{"compound": "F6 Pb1 Zr1", "space_group": "Cmme, orthorhombic", "method": "r2SCAN+rVV10", "energy change on hydrolysis to give HF [eV per H₂O]": 0.78}